{"formula": "CuCNO", "sg": "P63mc", "xc": "TPSSh", "theoretical band gap [eV]": 2.52}
{"formula": "monoclinic Cu4Al2InBS8", "sg": "C2, No. 5", "case": "+0.5% equibiaxial strain in (001)", "xc": "DD-r²SCANH", "theoretical band gap [eV]": 2.72}
{"formula": "hexagonal Ti2Te", "sg": "P6_3/mmc, No. 194", "xc": "DFT (PBEsol)", "theoretical band gap [eV]": 0.00}
{"formula": "Ca2RuPdZn", "sg": "Imm2", "xc": "SOGGA11", "theoretical band gap [eV]": 0.00}